Simulation summary

Compound & Space group & System & experiment & Functional & Result \\
\hline
metacinnabar (HgS) & - & - & C11 81.3 GPa (β, 300 K), C12 62.2 GPa (β, 300 K), C44 26.4 GPa (β, 300 K) & LDA & shear modulus (Hill average) 15.78 GPa; Young's modulus (Hill average) 43.78 GPa; elastic constant C11 75.87 GPa; elastic constant C12 59.55 GPa; elastic constant C44 24.49 GPa; Poisson's ratio (Hill average) 0.388 \\
InI & Cmcm & - & - & HSE06 & computed band gap 1.23 eV \\
ordered Ta₀.₅Nb₁.₅CN & #25 & - & - & PET-OMat-S (machine-learned potential) & shear modulus (Hill average) 175.3 GPa; Young's modulus (Hill average) 438.0 GPa; Poisson's ratio (Hill average) 0.249 \\
TiSi2O6 & C222 & neutral O vacancy (next to 2 Si), 36-atom cell & - & PBE & mean outward shift of the defect site's first shell of neighbours -0.302 Å; largest shift of a host atom 0.340 Å \\